Computed values

3C-silicon carbide [F-43m], (V(C) + H(i)) complex, 3C polytype, charge 0, C2v symmetry, local vibrational mode: the 2nd highest of 2, a bend or wag of H across its bonds to Si and Si by RPBE at r²SCAN's lattice -> harmonic wavenumber 1002 cm-1
2H-molybdenum disulphide, (O(S) + P(S)) complex, 2H polytype, at the measured lattice, charge -1, C3v symmetry, local vibrational mode: the 2nd highest of 3, 2-fold degenerate by HSE06 hybrid DFT (remark: may lie within the host's longitudinal optical band) -> harmonic wavenumber 495 cm-1
bare Mo(110), band of the Mo-N stretch of N bonded to two C and two Mo (mixed with the skeletal bend at N bonded to two C and two Mo; one mode per cell) at the reacting site after the step NMe2* → MeN=CH2* + H* (earlier: NMe2 is adsorbed alone), 1.1 nm² cell by r²SCAN+rVV10 (remark: such values missed their lab check in r2SCAN+rVV10; the product may have lower forms) -> harmonic wavenumber 435 cm-1, harmonic wavenumber with D in place of H 403 cm-1
(101) surface of α-cristobalite SiO2 with 4.9 Q³ silanols/nm², band of the skeletal bend at CH bonded to two C and Ir (mixed with the rock of CH2 bonded to two C; the highest in wavenumber of 4 such; one mode per cell) at the reacting site after the step O-H* + Ir(MeCp)(chd) → O-Ir(chd)* + MeCpH (chd = 1,3-cyclohexadiene), 1.6 nm² cell by r²SCAN+rVV10 (remark: such values missed their lab check in r2SCAN+rVV10; the product may have lower forms) -> harmonic wavenumber 1029 cm-1
aminated monoclinic HfO2(001), with 3.8 bridging NH2 and 3.8 bridging OH per nm², band of the N-H stretch of weakly hydrogen-bonded NH bonded to two Hf and Si (one mode per cell) at the reacting site after the step N-H* + SiMe3(NMe2) → N-SiMe3* + HNMe2, 1.1 nm² cell by r²SCAN+rVV10 (remark: such values missed their lab check in r2SCAN+rVV10; the product may have lower forms) -> harmonic wavenumber 3393 cm-1, harmonic wavenumber with D in place of H 2475 cm-1
amorphous InGaZnO4 surface carrying 6.9 × 10¹⁴ OH/cm², loss peak (mostly the O-H stretch of hydrogen-bonded OH bonded to Hf and In) in the infrared difference spectrum (after less before, reacting groups only, field normal to the surface, 20 cm-1 line width) of the step O-HfCl3* + H2O → O-HfCl2(OH)* + HCl (earlier: HfCl4 binds at O-H and loses Cl as HCl), 1.2 nm² cell by r²SCAN+rVV10 (remark: such values missed their lab check in r2SCAN+rVV10; one small patch, and a learned potential made the glass; other bonds also changed, which the equation doesn't show; the product may have lower forms) -> harmonic wavenumber 2596 cm-1
cubic Y2O3 [Ia-3], N on O's site next to a vacancy of Y, charge +2, C1 symmetry, local vibrational mode: the highest of 3 by r2SCAN meta-GGA (remark: its lab check passed, but had no case like this) -> harmonic wavenumber 1320 cm-1, harmonic wavenumber (¹⁵N in place of ¹⁴N at the defect's N) 1298 cm-1
(0001)-oriented hexagonal La2O3 with a hydroxylated surface (OH coverage: 10.0 nm⁻²), band of the bend of OH bonded to Hf and two La (the higher in wavenumber of 2 such; one mode per cell) at the reacting site after the step O-H* + O-HfCl3* → (O)2HfCl2* + HCl (earlier: HfCl4 binds at O-H and loses Cl as HCl), 1.2 nm² cell by r²SCAN+rVV10 (remark: such values missed their lab check in r2SCAN+rVV10; one of several forms of this termination; the product may have lower forms) -> harmonic wavenumber 706 cm-1, harmonic wavenumber with D in place of H 523 cm-1
gallium(III) arsenide, (As(Ga) + N(As)) complex, charge 0, C3v symmetry, local vibrational mode: the highest of 2, 2-fold degenerate by RPBE at r²SCAN's lattice -> harmonic wavenumber (64-site cell, one k-point) 594 cm-1
zinc-blende SiGe [F-43m], P on Ge's site next to a vacancy of Si, an ordered alloy, charge -1, C3v symmetry, local vibrational mode: the only one, 2-fold degenerate by RPBE at r²SCAN's lattice (remark: the ground state's spin is unsure; another spin is lower in r2SCAN) -> harmonic wavenumber (64-site cell, one k-point) 428 cm-1
monoclinic zirconium dioxide [P2_1/c], (N(O) + Sr(Zr)) complex, charge +3, at a 3-fold site of O, C1 symmetry, local vibrational mode: the 2nd highest of 2, an asymmetric O-N-O stretch by RPBE at r²SCAN's lattice (remark: its lab check passed, but had no case like this) -> harmonic wavenumber 1144 cm-1
2H-tungsten diselenide, (N(Se) + Nb(W)) complex, 2H polytype, at the measured lattice, charge -1, Cs symmetry, local vibrational mode: the 3rd highest of 3 by HSE06 hybrid DFT -> harmonic wavenumber 568 cm-1